{"formula": "wurtzite AlN", "sg": "P63mc", "case": "O on N's site next to Zr on Al's site, charge -1, spin 1/2, about Cs symmetry, nucleus: Zr with 1 O at 2.11 Å and 4 N at 2.11 to 2.80 Å, part of the defect and with the most spin", "xc": "HSE06", "net spin on the atom (in its Voronoi cell) [electrons]": 0.507, "net s spin on the atom (in its PAW sphere) [electrons]": 0.032, "net p spin on the atom (in its PAW sphere) [electrons]": 0.003, "net d spin on the atom (in its PAW sphere) [electrons]": 0.309, "net f spin on the atom (in its PAW sphere) [electrons]": 0.001}
{"formula": "Mo(110) with O occupying threefold hollows at half-monolayer coverage, (2×1)", "case": "band of the symmetric Mo-O stretch of O bonded to three Mo (8 modes per cell), lateral cell size 1.1 nm²", "xc": "PBEsol", "mean length of the stretching bonds [Å]": 2.042}
{"formula": "reduced-density amorphous InGaZnO4 (ρ = 5.24 g cm⁻³)", "case": "14 O atoms (those within 4 Å of the defect) at an O vacancy with one H 3.7 Å away (charge -1; as H on metal; the missing O was bonded to 1 In and 2 Zn; the metals nearest to the vacant site are In at 1.7 Å, Zn at 1.8 Å, Zn at 1.9 Å, Zn at 2.5 Å and Zn at 3.2 Å)", "xc": "r2SCAN", "remark": "not checked against measurements; a learned potential made the glass; metals trap two of the electrons, and in HSE06 such forms are almost never as stable as charge +1; without the cell's charged background, about 0.2 eV higher per unit of positive charge", "mean initial-state O 1s binding-energy shift (relative to the same atoms without the defect) [eV]": -0.02}
{"formula": "amorphous GeSe2 network", "case": "one H2 molecule, at one cell's bottleneck, in a ring of 10 Ge and 10 Se atoms, centred 2.5 Å from the nearest atom of the undisturbed glass, closest contact H to Se 2.54 Å", "xc": "transition-state theory on r²SCAN+rVV10", "remark": "not checked against measurements; a learned potential made the glass; uncertain by an order of magnitude or more; a real film may be far more permeable", "log10 of the permeability in mol/(m s Pa) (that cell's, dilute gas, 25 °C)": -17.0, "log10 of the permeability in mol/(m s Pa) (that cell's, dilute gas, 200 °C)": -15.4, "log10 of the permeability in mol/(m s Pa) (that cell's, dilute gas, 400 °C)": -14.6}
{"formula": "a-In-Zn-O (cation ratio In:Zn = 2:1)", "case": "In atom (bonded to 4 O and 2 H; to 5 O without the defect; 1.85 Å from the defect) at an O vacancy holding two H (charge 0; as two H on metals; the missing O was bonded to 3 In and 1 Zn; nearest metals In at 2.0 Å, In at 2.1 Å, In at 2.4 Å, Zn at 2.7 Å and In at 3.3 Å)", "xc": "r2SCAN", "remark": "not checked against measurements; a learned potential made the glass; with the core hole its sign may differ", "initial-state In 1s binding-energy shift (relative to its element's mean in the defect-free film) [eV]": -0.30, "initial-state In 1s binding-energy shift (relative to the same atom without the defect) [eV]": 0.06}
{"formula": "amorphous SiO2 after drying, with 1.4 free OH/nm² and exposed, strained Si centers", "case": "N atom (bonded to 2 C and Si) of intact adsorbed SiH2(NEt2)2, adsorption density 0.69 nm⁻²", "xc": "PBEsol ΔSCF on r²SCAN+rVV10 geometries", "remark": "its lab check passed, but had no case like this; one small patch, and a learned potential made the glass; the surface is metastable, as it has a lower form; at best metastable, as a reacted form is lower", "core-level N 1s binding energy (from the vacuum level of the adsorbate-free surface, calibrated to one measured line) [eV]": 404.76}
{"formula": "H interstitial near the amorphous SiO2/monolayer MoS2 interface", "case": "0.4 Å into monolayer MoS2 from interface 1, bonded to 1 O in charge state +1 and to 1 S in charge state -1", "xc": "HSE06+D3(BJ)", "remark": "one site in one model; this method missed its lab check", "isotropic Mo-95 hyperfine coupling of the atom with the most spin (charge state 0) [MHz]": 39.7}
{"formula": "a (001) superlattice of anatase TiO2 and ZrO2", "case": "2 and 1 cation planes in turn, stress-free, space group C2/c, the ideal anatase cell's axes a ≤ b", "xc": "LDA", "remark": "the same calculation in r2SCAN+rVV10 missed its lab check; one mode may be slightly unstable", "soft-mode frequency along a [cm-1]": 151, "soft-mode frequency along b [cm-1]": 151, "soft-mode frequency along c [cm-1]": 151, "soft-mode share of the ionic permittivity along a": 0.10, "soft-mode share of the ionic permittivity along b": 0.10, "soft-mode share of the ionic permittivity along c": 0.11}
{"formula": "GaN", "case": "nearest-neighbor Mn_Ga–H_i pair, M_tot = 4 μ_B at q = +1, M_tot = 5 μ_B at q = 0", "xc": "HISS", "remark": "such values missed their lab check", "relaxation energy (charge +1, from the geometry of charge 0) [eV]": 0.74, "Huang Rhys factor (charge +1, from the geometry of charge 0)": 15, "effective phonon energy (charge +1, along the +1/0 configuration coordinate) [meV]": 44, "relaxation energy (charge 0, from the geometry of charge +1) [eV]": 0.85, "Huang Rhys factor (charge 0, from the geometry of charge +1)": 18, "effective phonon energy (charge 0, along the +1/0 configuration coordinate) [meV]": 44}
{"formula": "O vacancy with added NH near the interface of amorphous Al2O3 on amorphous SiO2", "case": "0.6 Å from interface 1 on the amorphous Al2O3 side", "xc": "HISS", "remark": "one site in one model; the glass itself may hold the carrier; the same calculation in HSE06 missed its lab check", "transition level above valence band of amorphous Al2O3 (+2/+1) [eV]": 0.67}
{"formula": "a-In-Ga-O (cation ratio In:Ga = 1:2)", "case": "O atom (neighbours Ga at 1.80 Å (which has 3 O), Ga at 1.85 Å (4 O), In at 2.25 Å (5 O); 5.47 Å from the defect) at an O vacancy holding one H (charge 0; as H on metal; the missing O was bonded to 2 In and 2 Ga; nearest metals Ga at 1.7 Å, Ga at 2.3 Å, In at 2.4 Å, In at 2.6 Å and Ga at 3.6 Å)", "xc": "LAK on r²SCAN geometries", "remark": "a learned potential made the glass; it may ionize in a larger cell; this form is never the stable one in HSE06", "net s spin on the atom (in its PAW sphere) [electrons]": 0.014, "net p spin on the atom (in its PAW sphere) [electrons]": 0.088}
{"formula": "2H-MoSe2", "case": "Gd_Mo", "xc": "HSE06", "remark": "a charge may not be stable; not checked against measurements; 4f levels left out", "transition level above valence band (-2/-3) [eV]": 1.34, "transition level below conduction band (-2/-3) [eV]": 0.07}
{"formula": "sapphire (Al2O3)", "case": "Pt_i, charge +1, spin 1/2, about C1 symmetry, nucleus: O with 3 Al at 1.86 to 1.94 Å and 1 Pt at 2.02 Å, 2.02 Å from the atom with the most spin", "xc": "HSE06", "net p spin on the atom (in its PAW sphere) [electrons]": 0.073}
{"formula": "4H-SiC", "sg": "#186", "case": "nearest-neighbor S_C–Va_Si pair, 4H polytype, charge 0, spin 1, on the hexagonal site of C and the hexagonal site of Si, about Cs symmetry, nucleus: Si with 4 C at 1.83 to 1.91 Å, 1.83 Å from the atom with the most spin, mean of 2 alike, the lower in isotropic coupling's size of 2 such", "xc": "HSE06", "net spin on the atom (in its Voronoi cell) [electrons]": 0.009, "net s spin on the atom (in its PAW sphere) [electrons]": -0.003, "net p spin on the atom (in its PAW sphere) [electrons]": -0.005, "net d spin on the atom (in its PAW sphere) [electrons]": 0.009}
{"formula": "ferroelectric orthorhombic HfO2", "case": "nearest-neighbor Sc_Hf–H_i pair, minimum-energy configuration at every charge state", "xc": "DD-r²SCAN", "remark": "not checked against measurements", "transition level above valence band (0/-2) [eV]": 4.71, "pressure coefficient of the transition level's height above the valence band (0/-2) [meV/GPa]": 10, "pressure coefficient of the transition level's depth below the conduction band (0/-2) [meV/GPa]": 2}
{"formula": "amorphous In-Ga oxide (In:Ga = 1:5)", "case": "Ga atom (bonded to 4 O at 1.81 to 1.89 Å) (the higher in coupling of 2 such), defect-free, quenched sample 4", "xc": "r²SCAN with semicore states", "remark": "such values missed their lab check; a learned potential made the glass", "quadrupole coupling C_Q of ⁷¹Ga [MHz]": 20.1}
{"formula": "acid dissociation [VO(C6H7O7)(OH)(H2O)]⁺ ⇌ [VO(C6H6O7)(OH)(H2O)] + H⁺ in water", "case": "ligand, in any protonation state: citrate", "xc": "ωB97M-V/C-PCM//B3LYP-D4 with no outer waters and a literature proton hydration energy", "remark": "the same calculation in ωB97M-V/SMD missed its lab check", "pKa at 25 °C": -8.9}
{"formula": "SiCl3I* → SiCl2I* + Cl* on Co/Si-terminated CoSi2(110)", "xc": "harmonic transition-state theory on rev-vdW-DF2", "remark": "this method missed its lab check on barriers; a lower path, on which other bonds change too, may exist", "log10 of the forward rate constant in s⁻¹ (200 °C)": 5.5, "log10 of the forward rate constant in s⁻¹ (300 °C)": 6.9, "log10 of the forward rate constant in s⁻¹ (400 °C)": 7.9, "log10 of the backward rate constant in s⁻¹ (300 °C, per site at unit coverages)": -4.0, "log10 of the reaction probability per collision from the gas (300 °C)": -4.0}
{"formula": "first intermediate in the aqueous cleavage of the Si-Si bond of SiF3-Si(SiH3)2GeH3 (a cluster model of SiGe) by HF", "case": "3 further explicit waters, etchant at 1 mol/L, associative path; at this point: adduct", "xc": "ωB97M-V/SMD//B3LYP-D4", "Si-Si Wiberg bond order (bond to the leaving group)": 0.87, "intrinsic atomic orbital charge on the central Si [e]": 1.72, "intrinsic atomic orbital charge on the leaving Si [e]": -0.24}
{"formula": "reaction AlI* + H* → Al* + HI* on Al-terminated D023-ZrAl3(110)", "xc": "r²SCAN+rVV10//rev-vdW-DF2", "remark": "this method puts whole depositions too far uphill", "reaction energy (each species adsorbed separately) [eV]": 1.64}
{"formula": "reaction [Rh(H2O)6]³⁺ + C3H3N2⁻ ⇌ [Rh(C3H4N2)(OH)(H2O)4]²⁺ + H2O in aqueous solution", "case": "ligand, in any protonation state: imidazole", "xc": "ωB97M-V/SMD//B3LYP-D4 with 12 explicit outer waters", "remark": "this method missed its lab check; the method's mean absolute error on like measurements is 2.5 log units", "log10 of the binding constant at 25 °C": 23.9, "standard Gibbs energy of reaction at 25 °C [kJ/mol]": -136.5}
{"formula": "diffusion of the interstitial O along the (114)[1-10] symmetric tilt grain boundary in C11b WSi2", "xc": "RPBE", "remark": "not checked against measurements", "segregation energy from the same defect in bulk WSi2 (negative if bound) [eV]": -2.48}
{"formula": "free-standing (110) film of 10 cation layers cut from zinc blende (F-43m) ZnO", "case": "2×2 slab supercell, top and bottom each binding 3 HF per 58 Å² cell, (hkl) in the 4.5 × 4.5 × 4.5 Å setting", "xc": "r²SCAN+rVV10", "remark": "not checked against measurements", "spacing between cation layers 1 and 2 (counted from the surface, mean of both faces) [Å]": 1.753, "spacing between cation layers 2 and 3 (counted from the surface, mean of both faces) [Å]": 1.552, "spacing between cation layers 3 and 4 (counted from the surface, mean of both faces) [Å]": 1.629, "spacing between cation layers 4 and 5 (counted from the surface, mean of both faces) [Å]": 1.593, "spacing between cation layers 5 and 6 (counted from the surface, mean of both faces) [Å]": 1.618}
{"formula": "LiTaO3", "sg": "R3c", "case": "LiNbO3-type structure, in biaxial tension in (0001), equal strains in the plane, free along its normal", "xc": "HSE06 on r²SCAN geometries", "remark": "the structure may change to another form before the highest stress; past the first instability in r2SCAN; on a coarse k-mesh that may miss the band edges", "band gap (at r2SCAN's highest stress) [eV]": 3.92}
{"formula": "12-formula-unit rutile TiO2 cell containing 3 B in place of Ti and 1 more in interstitial positions", "case": "stress-free P1 cell, most stable atomic arrangement found, axes from the ideal rutile unit cell (a ≤ b)", "xc": "LDA", "remark": "the same calculation in PBEsol on the r2SCAN+rVV10 structure missed its lab check; the rutile cell is partly reconstructed; the rutile cell can't hold a distortion that may lower it", "optical permittivity along a": 5.93, "optical permittivity along b": 5.64, "optical permittivity along c": 6.47}
{"formula": "aniline adsorbed on Pt(111), with a quarter layer of O in fcc hollows (2×2)", "case": "associative (non-dissociative) adsorption at 0.94 nm⁻²", "xc": "vdW-DF2", "remark": "a bond of the surface opens", "shortest bond from adsorbate C to surface O [Å]": 1.42}
{"formula": "gaseous SiCl3(NCO)", "case": "name: trichloro(isocyanato)silane", "xc": "G0W0@ωB97X-D3(BJ)//ωB97X-D3(BJ)", "remark": "not checked against measurements", "binding energy of occupied level 10 (counted from the highest, with levels of like energy grouped) [eV]": 20.8, "binding energy of occupied level 11 (counted from the highest, with levels of like energy grouped) [eV]": 25.9, "binding energy of occupied level 12 (counted from the highest, with levels of like energy grouped) [eV]": 26.8, "binding energy of occupied level 13 (counted from the highest, with levels of like energy grouped) [eV]": 29.9, "binding energy of occupied level 14 (counted from the highest, with levels of like energy grouped) [eV]": 34.9}
{"formula": "Ti5Si3", "sg": "#193", "case": "bromine trapped by the silicon vacancy, Br coordinated by 9 Ti and 2 Si, vacancy formation energy included, Br referenced to Br2 gas and removed Si to elemental Si", "xc": "r²SCAN+rVV10 on rescaled r²SCAN geometries", "remark": "not checked against measurements", "solution energy (without zero-point energy) [eV]": 1.67, "solution energy (with zero-point energy from r2SCAN) [eV]": 1.69}
{"formula": "monoclinic ZrO2", "sg": "#14", "case": "nearest-neighbor Ga_Zr–Ge_Zr pair, charge -1, atom: Ga with 5 O at 1.92 to 2.07 Å, part of the defect", "xc": "r²SCAN ΔSCF", "remark": "such values missed their lab check, which had only other elements", "core-level Ga 2p binding-energy shift (relative to Ga on Zr's site at charge -1) [eV]": 0.01, "initial-state part of the Ga 2p shift (relative to Ga on Zr's site at charge -1) [eV]": 0.02, "final-state (screening) part of the Ga 2p shift (relative to Ga on Zr's site at charge -1) [eV]": -0.01}
{"formula": "bare NiSi(010), in the setting Pnma, whose b is the shortest axis", "case": "C atom (bonded to 3 H and C; one of 9 alike) of intact adsorbed Ta(NtBu)(NEt2)3, coverage 0.44 per nm²", "xc": "r²SCAN ΔSCF on r²SCAN+rVV10 geometries", "remark": "its lab check passed, but had no case like this; the thin slab distorts; the surface is metastable, as it has a lower form", "core-level C 1s binding energy (from the Fermi level, calibrated to one measured line) [eV]": 285.57}
{"formula": "CpH on the Al-terminated Ni2Al3(10-11) slab", "xc": "RPBE//rev-vdW-DF2", "remark": "the same calculation in rev-vdW-DF2 missed its lab check", "adsorption energy (negative if bound) [eV]": -1.03, "formation energy (against CH4(g) and H2(g)) [eV]": 5.47}
{"formula": "V-doped Σ11 (113)[1-10] symmetric tilt grain boundary in fcc Rh", "case": "0.84 nm² per solute atom", "xc": "PBEsol", "remark": "only its sign in r2SCAN was checked against measurements", "Rice-Wang change in the work of separation per solute atom (negative if embrittling) (solute at its most stable site on either fracture surface) [eV]": -0.08}